First-principles data

PBEsol+D3 run on MgZn2O3 (I-4m2), -2.25% biaxial strain in the (110) plane finished: energy relative to the unstrained cell = 3.026 meV/atom, mean in-plane stress, positive in tension = -1.843 GPa
PET-OMat-S (machine-learned potential) run on Ta2Nb2CN (P3m1), biaxial ε∥ = -2%, (11-20) plane finished: energy relative to the unstrained cell = 16.24 meV/atom, mean in-plane stress, positive in tension = -9.595 GPa
PET-OMAD-S (machine-learned potential) run on PtAg3 (Pm-3m), +2% biaxial strain in the (111) plane finished: energy relative to the unstrained cell = 8.301 meV/atom, mean in-plane stress, positive in tension = 3.981 GPa
PBEsol run on ringwoodite (Mg2SiO4), biaxial ε∥ = -1.2%, (001) plane finished: energy relative to the unstrained cell = 3.142 meV/atom, mean in-plane stress, positive in tension = -4.550 GPa
LDA run on cristobalite-type AlPO4 (I-4), biaxial ε∥ = -1%, (001) plane finished: energy relative to the unstrained cell = 0.575 meV/atom, mean in-plane stress, positive in tension = -0.290 GPa
LDA run on RbScTe2 (P63/mmc), biaxial ε∥ = +0.8%, (0001) plane finished: energy relative to the unstrained cell = 0.586 meV/atom, mean in-plane stress, positive in tension = 0.523 GPa
rigid-ion Morse (force field) run on orthorhombic BaTiO3, under +4.5% shear between [010] and [001] (remark: doubtful) finished: energy relative to the unstrained cell = 3.955 meV/atom, shear stress = 2.209 GPa
PBEsol run on BaSrTe2 (P4/mmm), [001] axis strained uniaxially by +1% finished: energy relative to the unstrained cell = 0.885 meV/atom, uniaxial stress, positive in tension = 0.752 GPa
Tersoff (force field) run on Si3Ge7 (R3m), biaxial ε∥ = +1%, (0001) plane finished: energy relative to the unstrained cell = 2.598 meV/atom, mean in-plane stress, positive in tension = 1.881 GPa
r2SCAN+D3(BJ)-ATM run on Sn3GeS2Se6 (P3m1), uniaxially strained by +2.4% along [1-100], zero transverse strain finished: energy relative to the unstrained cell = 5.003 meV/atom, uniaxial stress, positive in tension = 2.613 GPa
r2SCAN run on KRbLaYTe4 (P2/m), biaxial ε∥ = +0.8%, (001) plane finished: energy relative to the unstrained cell = 0.865 meV/atom, mean in-plane stress, positive in tension = 0.443 GPa
r2SCAN run on rock salt SrO, [110] axis strained uniaxially by +0.5% finished: energy relative to the unstrained cell = 0.171 meV/atom, uniaxial stress, positive in tension = 0.717 GPa
r2SCAN+SOC run on Ca2BiBr (R-3m), [0001] axis strained uniaxially by +2% finished: energy relative to the unstrained cell = 1.176 meV/atom, uniaxial stress, positive in tension = 0.579 GPa
PET-MAD-S 1.6 (machine-learned potential) run on PtS (P42/mmc), +1.5% shear strain between [110] and [001] finished: energy relative to the unstrained cell = 0.319 meV/atom, shear stress = 0.363 GPa
PET-MAD-S 1.6+D3(BJ) (machine-learned potential) run on AsSeCl (P3m1), +3% biaxial strain in the (0001) plane finished: energy relative to the unstrained cell = 12.00 meV/atom, mean in-plane stress, positive in tension = 2.588 GPa
r2SCAN+rVV10 run on MgZn4Se3Te2 (R3m), +1% biaxial strain in the (0001) plane finished: energy relative to the unstrained cell = 1.714 meV/atom, mean in-plane stress, positive in tension = 1.056 GPa
PBEsol run on Li2InAlSeS3 (P1), +1.6% (001) biaxial strain, out-of-plane dimension fixed finished: energy relative to the unstrained cell = 2.830 meV/atom, mean in-plane stress, positive in tension = 1.258 GPa
r2SCAN+D3(BJ) run on Hf2PtS6 (P-3m1), [11-20] axis strained uniaxially by +1% finished: energy relative to the unstrained cell = 1.005 meV/atom, uniaxial stress, positive in tension = 1.522 GPa
PET-MAD-S 1.6 (machine-learned potential) run on B3N2P (I-4m2), -1.5% biaxial strain in the (110) plane finished: energy relative to the unstrained cell = 7.051 meV/atom, mean in-plane stress, positive in tension = -10.11 GPa
PET-MAD-S 1.6 (machine-learned potential) run on NbFeSb half-Heusler, biaxial ε∥ = -3%, (001) plane finished: energy relative to the unstrained cell = 37.34 meV/atom, mean in-plane stress, positive in tension = -12.04 GPa
r2SCAN run on PdPbF6 (R-3), biaxial ε∥ = +1%, (0001) plane finished: energy relative to the unstrained cell = 0.221 meV/atom, mean in-plane stress, positive in tension = 0.221 GPa
PBEsol run on β-MoSi2 (P6222), +3.6% shear strain between [1-100] and [0001] finished: energy relative to the unstrained cell = 7.953 meV/atom, shear stress = 5.321 GPa
PBEsol run on Sn2Ge2S3Se (Cm), biaxial ε∥ = +2%, (001) plane finished: energy relative to the unstrained cell = 4.328 meV/atom, mean in-plane stress, positive in tension = 1.473 GPa
PBEsol run on Ba3In2O6 (I4/mmm), biaxial ε∥ = -2%, (110) plane finished: energy relative to the unstrained cell = 8.562 meV/atom, mean in-plane stress, positive in tension = -4.131 GPa
rVV10 run on Ga7AlS8 (P3m1), [11-20] axis strained uniaxially by +0.5% finished: energy relative to the unstrained cell = 0.168 meV/atom, uniaxial stress, positive in tension = 0.481 GPa
r2SCAN run on AgTaCl6 (R-3), biaxial ε∥ = -0.75%, (0001) plane finished: energy relative to the unstrained cell = 0.290 meV/atom, mean in-plane stress, positive in tension = -0.254 GPa
r2SCAN run on Pb4SeTe3 (P4/mmm), biaxial ε∥ = -1.5%, (110) plane finished: energy relative to the unstrained cell = 6.116 meV/atom, mean in-plane stress, positive in tension = -2.029 GPa
r2SCAN run on Zr2N2Se (P63/mmc), +1% (0001) biaxial strain, out-of-plane dimension fixed finished: energy relative to the unstrained cell = 3.738 meV/atom, mean in-plane stress, positive in tension = 3.788 GPa
PET-OMat-S (machine-learned potential) run on GaAl3N3As (Pm), [100] axis strained uniaxially by +0.8% finished: energy relative to the unstrained cell = 0.579 meV/atom, uniaxial stress, positive in tension = 1.768 GPa
vdW-DF3-opt2 run on CaHOF (R3m), +1.6% (0001) biaxial strain, out-of-plane dimension fixed finished: energy relative to the unstrained cell = 2.748 meV/atom, mean in-plane stress, positive in tension = 2.114 GPa
r2SCAN run on half-Heusler ScPtSb, biaxial ε∥ = -1%, (110) plane finished: energy relative to the unstrained cell = 3.181 meV/atom, mean in-plane stress, positive in tension = -2.384 GPa
vdW-DF2 run on kesterite Cu2ZnSnS4, [001] axis strained uniaxially by -1.5% finished: energy relative to the unstrained cell = 0.696 meV/atom, uniaxial stress, positive in tension = -0.628 GPa